* reaction Al(Me-amd)(C2H5)2* → Al(Me-amd)(C2H5)* + C2H5* on Al-terminated NiAl(100), Me-amd: N,N'-dimethylacetamidinate: rev-vdW-DF2 (remark: this method missed its lab check; a bond is so stretched that an adsorbate may be little more than its pieces) E$_{TS}$ − E$_{IS}$, with the adsorbed reactant as initial state 0.51 eV